Within r²SCAN, CaY2Mg3 in P4/mmm (remark: metallic, and in good metals electrons carry most of the heat) is found to have a ratio of bulk modulus to shear modulus of 1.60, a speed of longitudinal sound waves of 4.93 km/s, a shear wave velocity of 2.87 km/s, an average acoustic velocity of 3.19 km/s, a θD of 309 K and a minimum lattice thermal conductivity of 0.63 W/mK.

CsRb2BO3 in Pmmn was studied in r2SCAN shifted to the HSE06 gap, where its long-wavelength limit of the optical refractive index n∞ equals 1.65, its high-frequency relative permittivity equals 2.74, its RI at 589 nm equals 1.68, its birefringence in the long-wavelength limit equals 0.051, its 589 nm birefringence equals 0.058 and its Abbe number Vd equals 42.

Within r²SCAN, LaHfRh in P4/nmm is found to have a density of states at the Fermi energy of 0.99 per eV per atom.

Within r²SCAN, LaMgIr2Ga2 in P-3m1 is found to have an average volume per atom of 19.1 Å³ per atom.

CaPt2GeSi in P4/nmm was studied in r²SCAN, where its ε1 at 633 nm equals -7.8 and its absorptive part ε2 of the complex permittivity for 633 nm light equals 12.

Cs2SrEuBi2 in P-4m2 was studied in r2SCAN+rVV10, where its energy above the hull (EAH) equals 1 meV/atom, its atomization energy per atom equals 2.72 eV per atom, its volumetric mass density equals 5.30 g/cm³ and its ΔHf (incl. SOC) equals -0.869 eV per atom.

Within r²SCAN, Au5In2 in C2/m is found to have an In-site Vzz of 9.71 ×10²¹ V/m², an EFG asymmetry parameter η at the In site of 0.89, an absolute value of the nuclear quadrupole coupling constant of indium of 181 MHz and an In NQR frequency ν_NQR (highest line) of 28.2 MHz.

Within r²SCAN, Ag4CuSn3Se8 in C2/m is found to have a number of electrons in occupied 5p states per Sn atom of 1.9, a number of electrons in occupied 4p states per Se atom of 4.6 and a DOS-weighted average of E − EF over occupied Se 4p states of -3.32 eV.

Within r²SCAN, perovskite EuPdH3 is found to have an unscreened free-carrier plasma energy ħω_p of 4.79 eV, an energy of the lowest-lying plasmon of 11.94 eV, a plasmonic FOM (−Re ε/Im ε) at 633 nm of 0.35, a solar energy absorption of an opaque layer of 44 %, a visible light transmittance of a 10 nm film of 67 % and an average interband contribution to Im(ε) in the 800–2500 nm range of 17.

Within r²SCAN, La5CuAg4 in P4/mmm is found to have a σ_abs/V for a small spherical nanoparticle in water at λ = 400–700 nm of 26 μm²/μm³ and a σ_abs/V for a small spherical nanoparticle in water at λ = 700–1350 nm of 7.6 μm²/μm³.

Within r²SCAN, ZrNb4 in C2/m is found to have a partial DOS of Zr 4d states at EF per eV and Zr atom of 1.25 and a partial DOS of Nb 4d states at EF per eV and Nb atom of 1.29.

Within r2SCAN shifted to the HSE06 gap + SOC, Tl5SbSe4 in C2/m is found to have a calculated onset–gap separation (E_onset − E_gap) of 0.10 eV, a direct absorption onset at α = 10 μm⁻¹ of 1.32 eV, a direct-transition absorption coefficient α(589 nm) of 44 per μm and a photovoltaic efficiency limit of a 0.5 μm film from direct optical transitions of 7.1 %.